A neutral Rh-site vacancy in MgRh<sub>2</sub>NiC (P4/mmm, No. 123) (30-atom simulation cell, with respect to the elemental phases) was studied in r²SCAN, where its formation energy equals 1.49 eV.